First-principles data

Calculations on migration of the Li interstitial in Zr (P6₃/mmc, No. 194) with DFT-r2SCAN (remark: not checked against measurements) yield a formation energy of the highest transition state for Li migration, referenced to bulk Li of 2.55 eV.
Calculations on migration of the Zn interstitial in TiB₂ (P6/mmm, No. 191) with RPBE on r2SCAN geometries (remark: not checked against measurements; may not be converged with the cell's size) yield a formation energy of the highest transition state for Zn migration, referenced to bulk Zn of 10.62 eV.